Calculated properties

Formula; System; Theory; Remark; Partial charge of the reacting Cu atom at the transition state from Bader analysis [e]; Partial charge of the reacting Ru atom at the transition state from Bader analysis [e]; Partial charge of the reacting C atom at the transition state from Bader analysis [e]
bare copper(111); "reaction Ru(tmm)(CO)3 → Ru(tmm)(CO)2* + CO* (Ru(tmm)(CO)3 = tricarbonyl(trimethylenemethane)ruthenium) at a full inhibitor layer of isopropanol (bound by iPrOH → C3H7O* + ½ H2; 3.4 per nm²), less one molecule per cell,, 1.48 nm² cell"; r2SCAN+rVV10; the inhibitors move aside, over an unknown barrier; 0.14; 0.62; 0.68